First-principles data

With B3LYP-D4/C-PCM, we obtain for the first activated complex in the rupture of the Si–N linkage of Si(NHSiH₃)₃-NH₂ (cluster representing silicon nitride) by H2O with the participation of NH₃ in the aqueous phase (3 further explicit waters, etchant at 1 mol/L, associative path; at this point: Si-O forms and H transfer) a distance between the central Si and the leaving N of 1.759 Å, an imaginary-mode frequency νi (magnitude) of 788 1/cm, a bond-forming Si–O distance of 2.080 Å and a ∠(forming bond, bond to LG) of 85 degrees.
With B3LYP-D4/C-PCM, we obtain for the second intermediate in the aqueous cleavage of the Si-N bond of SiF3-NHSiH3 (a cluster model of silicon nitride) by HF with H3O⁺ (3 further explicit waters, etchant at 1 mol/L, its parts already together, associative path; at this point: adduct) a distance between the central Si and the leaving N of 1.917 Å.
Calculations on the second intermediate in the aqueous cleavage of the Si-N bond of Si(SiH3)2(NH2)-NHSiH3 (a cluster model of silicon-rich nitride) by acid hydrolysis with H3O⁺ (3 further explicit waters, etchant at 1 mol/L, associative path; at this point: adduct) with B3LYP-D4/C-PCM yield a distance between the central Si and the leaving N of 2.091 Å, a length of the new Si-O bond of 1.667 Å and an angle between the newly bound group and the leaving group at the reaction center of 84 degrees.
Calculations on the first transition state in the aqueous cleavage of the Si-N bond of Si(NH2)3-NH2 (a cluster model of silicon nitride) by water (helped by NH4⁺) (3 further explicit waters, etchant at 1 mol/L, associative path; at this point: Si-O forms and H transfer) with B3LYP-D4/C-PCM yield a distance between the central Si and the leaving N of 1.887 Å, an imaginary-mode frequency νi (magnitude) of 83 1/cm, a bond-forming Si–O distance of 2.467 Å and a ∠(forming bond, bond to LG) of 169 degrees.
Calculations on the second transition state in the aqueous cleavage of the Si-N bond of Si(NH2)2(OH)-NHSiH3 (a cluster model of silicon nitride) by water (helped by HF) (3 further explicit waters, etchant at 1 mol/L, associative path; at this point: H transfer) with B3LYP-D4/C-PCM yield a distance between the central Si and the leaving N of 1.732 Å and an imaginary-mode frequency νi (magnitude) of 52 1/cm.
Calculations on the gas-phase reaction HfCl4 + cyclo[NHSiH2NHSiH2] → Hf(NHSiH2NHSiH2Cl)Cl3 (second reactant: a molecular model of a silazane ring of two Si; surface modeled: silicon nitride) with ωB97X-D3(BJ) (remark: a structure keeps a stray imaginary mode) yield a d(Si–N) of the reacting bond in the second reactant of 1.73 Å, a BO_Mayer(Si–N) of the reacting bond in reactant 2 of 1.05 and a net atomic charge of the reacting Si in reactant 2 by Hirshfeld partitioning of 0.42 e.
With B3LYP-D4/C-PCM, we obtain for the sixth transition state in the aqueous cleavage of the Si-N bond of Si(NHSiH3)2(NH2)-NH2 (a cluster model of silicon nitride) by water (helped by H2PO4⁻) (3 further explicit waters, etchant at 1 mol/L, associative path; at this point: Si-N breaks) a distance between the central Si and the leaving N of 2.789 Å and an imaginary-mode frequency νi (magnitude) of 100 1/cm.
Calculations on the third intermediate in the aqueous cleavage of the Si-N bond of Si(NHSiH3)2F-NHSiH3 (a cluster model of silicon nitride) by water (helped by H2SO4) (3 further explicit waters, etchant at 1 mol/L, its parts already together, associative path; at this point: adduct) with B3LYP-D4/C-PCM yield a distance between the central Si and the leaving N of 1.962 Å.
Calculations on the second transition state in the aqueous cleavage of the Si-N bond of Si(NH2)3-NHSi(NH2)3 (a cluster model of silicon nitride) by F⁻ (3 further explicit waters, etchant at 1 mol/L, associative path; at this point: H transfer) with B3LYP-D4/C-PCM yield a distance between the central Si and the leaving N of 1.950 Å and an imaginary-mode frequency νi (magnitude) of 1014 1/cm.
With B3LYP-D4/C-PCM, we obtain for the first intermediate in the aqueous cleavage of the Si-N bond of Si(NH2)3-NHSiH3 (a cluster model of silicon nitride) by HF with H3O⁺ (3 further explicit waters, etchant at 1 mol/L, its parts already together, associative path; at this point: adduct) a distance between the central Si and the leaving N of 1.717 Å, a length of the new Si-F bond of 1.706 Å and an angle between the newly bound group and the leaving group at the reaction center of 92 degrees.
Calculations on the second transition state in the aqueous cleavage of the Si-N bond of Si(NH2)3-N(SiH3)2 (a cluster model of silicon nitride) by HF (3 further explicit waters, etchant at 1 mol/L, associative path; at this point: 2 H transfers) with B3LYP-D4/C-PCM yield a distance between the central Si and the leaving N of 1.750 Å and an imaginary-mode frequency νi (magnitude) of 797 1/cm.
With B3LYP-D4/C-PCM, we obtain for the second intermediate in the aqueous cleavage of the Si-N bond of Si(NH2)2F-NHSiH3 (a cluster model of silicon nitride) by water (helped by acetic acid) (3 further explicit waters, etchant at 1 mol/L, associative path; at this point: adduct) a distance between the central Si and the leaving N of 1.733 Å, a length of the new Si-O bond of 1.691 Å and an angle between the newly bound group and the leaving group at the reaction center of 119 degrees.
Calculations on the gas-phase reaction CH3C(O)OH + cyclo[NHSiH2NHSiH2] → CH3C(O)OSiH2NHSiH2NH2 (second reactant: a molecular model of a silazane ring of two Si; surface modeled: silicon nitride) with ωB97X-D3(BJ) (remark: a structure keeps a stray imaginary mode) yield a d(Si–N) of the reacting bond in the second reactant of 1.73 Å, a BO_Mayer(Si–N) of the reacting bond in reactant 2 of 1.05 and a net atomic charge of the reacting Si in reactant 2 by Hirshfeld partitioning of 0.42 e.
Calculations on the third intermediate in the aqueous cleavage of the Si-N bond of Si(NH2)2F-NHSiH3 (a cluster model of silicon nitride) by HF (6 further explicit waters, etchant at 1 mol/L, associative path; at this point: adduct) with B3LYP-D4/C-PCM yield a distance between the central Si and the leaving N of 1.773 Å, a length of the new Si-O bond of 1.865 Å and an angle between the newly bound group and the leaving group at the reaction center of 176 degrees.
Calculations on the fourth intermediate in the aqueous cleavage of the Si-N bond of Si(NH2)2F-NHSiH3 (a cluster model of silicon nitride) by water (helped by H2SO4) (3 further explicit waters, etchant at 1 mol/L, its parts already together, associative path; at this point: adduct) with B3LYP-D4/C-PCM yield a distance between the central Si and the leaving N of 1.772 Å.
With ωB97X-D3(BJ), we obtain for gaseous Si(NCO)3⁻ (singlet, anion of: tris(isocyanato)silicon) a distance between the central Si atom and a coordinating N atom of 1.816 Å and an angle N-Si-N of 96 degrees.
With ωB97X-D3(BJ), we obtain for the reactant complex of the gas-phase reaction HN(CH3)2 + Si(OCH3)(OSiH3)3 → CH3OH + Si(OSiH3)3(N(CH3)2) (singlet; second reactant: a molecular model of a methoxy group; surface modeled: silica) a Si–N distance (bond formed in the reaction) of 3.23 Å and a Mayer bond order (MBO) of the Si–N bond created during the reaction of 0.00.
With B3LYP-D4/C-PCM, we obtain for the second intermediate in the aqueous cleavage of the Si-N bond of Si(NHSiH3)2(OH)-NHSiH3 (a cluster model of silicon nitride) by HF with H3PO4 (3 further explicit waters, etchant at 1 mol/L, its parts already together, associative path; at this point: adduct) a distance between the central Si and the leaving N of 2.026 Å.
With B3LYP-D4/C-PCM, we obtain for the sixth intermediate in the aqueous cleavage of the Si-N bond of Si(NH2)2(OH)-NHSiH3 (a cluster model of silicon nitride) by HF (3 further explicit waters, etchant at 1 mol/L, associative path; at this point: adduct) a distance between the central Si and the leaving N of 2.130 Å, a length of the new Si-F bond of 1.723 Å and an angle between the newly bound group and the leaving group at the reaction center of 83 degrees.
Calculations on the first intermediate in the aqueous cleavage of the Si-N bond of Si(NHSiH3)F2-NHSiH3 (a cluster model of silicon nitride) by water (3 further explicit waters, in pure water, associative path; at this point: adduct) with B3LYP-D4/C-PCM yield a distance between the central Si and the leaving N of 1.739 Å, a length of the new Si-O bond of 1.904 Å and an angle between the newly bound group and the leaving group at the reaction center of 91 degrees.
Calculations on the second intermediate in the aqueous cleavage of the Si-N bond of Si(NH2)2(OH)-NHSiH3 (a cluster model of silicon nitride) by OH⁻ (3 further explicit waters, etchant at 1 mol/L, associative path; at this point: adduct) with B3LYP-D4/C-PCM yield a distance between the central Si and the leaving N of 2.078 Å.
With ωB97X-D3(BJ), we obtain for the reactant complex of the gas-phase reaction Si(CH3)3(NHSi(CH3)3) + Si(OH)(OSiH3)3 → Si(OH)(CH3)3 + Si(CH3)3(NHSi(OSiH3)3) (singlet; second reactant: a molecular model of a lone silanol; surface modeled: silica) a Si–N distance (bond formed in the reaction) of 3.77 Å and a Mayer bond order (MBO) of the Si–N bond created during the reaction of 0.00.
With B3LYP-D4/C-PCM, we obtain for the first intermediate (IM1) in the aqueous reaction of the OH⁻ ion with Si(NH₂)₂F-NHSiH₃ (silicon nitride cluster model, Si-N cleavage) (2 further explicit waters, etchant at 1 mol/L, associative path; at this point: adduct) a distance between the central Si and the leaving N of 1.752 Å, a length of the new Si-O bond of 1.770 Å and an angle between the newly bound group and the leaving group at the reaction center of 91 degrees.
With B3LYP-D4/C-PCM, we obtain for the third intermediate in the aqueous cleavage of the Si-N bond of Si(NH2)F2-NHSiH3 (a cluster model of silicon nitride) by water (helped by H3PO4) (3 further explicit waters, etchant at 1 mol/L, associative path; at this point: adduct) a distance between the central Si and the leaving N of 1.929 Å.
Calculations on gaseous Si(NMe2)(OMe)2 (name: (dimethylamido)dimethoxosilicon) with ωB97X-D3(BJ) yield a distance between Si and N of 1.719 Å, a distance between the central Si atom and a coordinating O atom of 1.651 Å, a minimum bond angle θ(N–Si–O) of 104 degrees, a maximum N–Si–O valence angle of 109 degrees and an angle O-Si-O of 112 degrees.
With ωB97X-D3(BJ), we obtain for the product complex of the gas-phase reaction Si(CH3)3(NHSi(CH3)3) + Si(OH)2(OSiH3)2 → Si(CH3)3(OSi(OH)(OSiH3)2) + Si(CH3)3(NH2) (singlet; second reactant: a molecular model of a geminal silanol; surface modeled: silica) a d(Si–N) for the bond broken by the reaction of 4.35 Å, a Mayer bond order for the silicon–nitrogen bond that undergoes cleavage in the reaction of 0.00, a d(H–O) for the bond broken by the reaction of 2.39 Å, a Mayer bond order for the hydrogen–oxygen bond that undergoes cleavage in the reaction of 0.00, a Si–O distance (bond formed in the reaction) of 1.66 Å and a Mayer bond order (MBO) of the Si–O bond created during the reaction of 1.04.
With B3LYP-D4/C-PCM, we obtain for the fifth intermediate in the aqueous cleavage of the Si-N bond of Si(NH2)3-NHSiH3 (a cluster model of silicon nitride) by water (helped by H2SO4) (3 further explicit waters, etchant at 1 mol/L, its parts already together, associative path; at this point: adduct) a distance between the central Si and the leaving N of 1.780 Å.
With B3LYP-D4/C-PCM, we obtain for the first transition state in the aqueous cleavage of the Si-N bond of Si(NHSiH3)2(OH)-NHSiH3 (a cluster model of silicon nitride) by HF with acetic acid (3 further explicit waters, etchant at 1 mol/L, its parts already together, associative path; at this point: Si-F forms) a distance between the central Si and the leaving N of 1.831 Å, an imaginary-mode frequency νi (magnitude) of 64 1/cm, a bond-forming Si–F distance of 2.434 Å and a ∠(forming bond, bond to LG) of 76 degrees.
With B3LYP-D4/C-PCM, we obtain for the fifth transition state in the aqueous cleavage of the Si-N bond of Si(NH2)F2-NH2 (a cluster model of silicon nitride) by HF (3 further explicit waters, etchant at 1 mol/L, associative path; at this point: Si-N breaks) a distance between the central Si and the leaving N of 3.015 Å and an imaginary-mode frequency νi (magnitude) of 127 1/cm.
With B3LYP-D4/C-PCM, we obtain for the second transition state in the aqueous cleavage of the Si-N bond of SiH3-NHSiH3 (a cluster model of hydrogen-rich nitride or polysilazane) by OH⁻ (3 further explicit waters, etchant at 1 mol/L, associative path; at this point: Si-N breaks and H transfer) a distance between the central Si and the leaving N of 2.028 Å and an imaginary-mode frequency νi (magnitude) of 1029 1/cm.
With B3LYP-D4/C-PCM, we obtain for the second transition state in the aqueous cleavage of the Si-N bond of Si(NH2)2F-NHSiH3 (a cluster model of silicon nitride) by H2F3⁻ (3 further explicit waters, etchant at 1 mol/L, associative path; at this point: H transfer) a distance between the central Si and the leaving N of 1.717 Å and an imaginary-mode frequency νi (magnitude) of 834 1/cm.
Calculations on gaseous SiH3N(C(CH3)(NCH(CH3)2))(CH(CH3)2) with PBE0-D3(BJ) yield a r(Si–N) of 1.77 Å, a shortest Si-H bond length of 1.480 Å and a largest Si-H bond distance of 1.50 Å.